Calculated properties

* Li₂MnF₅ (lithium manganese fluoride) (#15): the RPA on the spins' coupling (on r2SCAN+U's orbitals) FM stabilisation energy in the random-phase approximation (RPA) -7 meV per magnetic atom, RPA superexchange coupling across one anion -3.3 meV
* Co₉FeO₂₀ (cobalt iron oxide) (#2): the RPA on the spins' coupling (on r2SCAN+U's orbitals) FM stabilisation energy in the random-phase approximation (RPA) -71 meV per magnetic atom
* MnTe (F-43m): the RPA on the spins' coupling (on r2SCAN+U's orbitals) FM stabilisation energy in the random-phase approximation (RPA) -57 meV per magnetic atom, RPA superexchange coupling across one anion -7.1 meV
* F₅K₂NaOV (#107): the RPA on the spins' coupling (on r2SCAN+U's orbitals) (remark: too small to rank the orders) FM stabilisation energy in the random-phase approximation (RPA) 0.0 meV per magnetic atom
* MnO₂ (manganese dioxide) (#87), u: 2.0: the RPA on the spins' coupling (on r2SCAN+U's orbitals) FM stabilisation energy in the random-phase approximation (RPA) -37 meV per magnetic atom, RPA superexchange coupling across one anion -9.3 meV
* MnAsO₄ (manganese(III) arsenate) (#14): the RPA on the spins' coupling (on r2SCAN+U's orbitals) (remark: too small to rank the orders) FM stabilisation energy in the random-phase approximation (RPA) -2 meV per magnetic atom
* BaCoSiO₄ (barium cobalt orthosilicate) (#173): the RPA on the spins' coupling (on r2SCAN+U's orbitals) (remark: too small to rank the orders) FM stabilisation energy in the random-phase approximation (RPA) -2 meV per magnetic atom
* TiV2O4 (Fd-3m): the RPA on the spins' coupling (on r2SCAN+U's orbitals) FM stabilisation energy in the random-phase approximation (RPA) -205 meV per magnetic atom
* Mn₂O₇PV (#8): the RPA on the spins' coupling (on r2SCAN+U's orbitals) (remark: too small to rank the orders) FM stabilisation energy in the random-phase approximation (RPA) -2 meV per magnetic atom
* Fe3H9S2O15 (P1): the RPA on the spins' coupling (on r2SCAN+U's orbitals) FM stabilisation energy in the random-phase approximation (RPA) -64 meV per magnetic atom, RPA superexchange coupling across one anion -24.0 meV
* MgMnTe₂ (magnesium manganese telluride) (#115): the RPA on the spins' coupling (on r2SCAN+U's orbitals) FM stabilisation energy in the random-phase approximation (RPA) -25 meV per magnetic atom, RPA superexchange coupling across one anion -6.1 meV
* Ca5VO6 (C2/m): the RPA on the spins' coupling (on r2SCAN+U's orbitals) FM stabilisation energy in the random-phase approximation (RPA) -39 meV per magnetic atom
* Na₃FeO₃ (sodium iron oxide) (#14): the RPA on the spins' coupling (on r2SCAN+U's orbitals) FM stabilisation energy in the random-phase approximation (RPA) -132 meV per magnetic atom, RPA superexchange coupling across one anion -66.1 meV
* Co₂O₃Sc₂Se₂ (#71): the RPA on the spins' coupling (on r2SCAN+U's orbitals) FM stabilisation energy in the random-phase approximation (RPA) -50 meV per magnetic atom
* CaMn2F6 (P42/mnm): the RPA on the spins' coupling (on r2SCAN+U's orbitals) FM stabilisation energy in the random-phase approximation (RPA) -10 meV per magnetic atom
* TbMnO₄ (terbium manganese oxide) (#141): the RPA on the spins' coupling (on r2SCAN+U's orbitals) FM stabilisation energy in the random-phase approximation (RPA) -11 meV per magnetic atom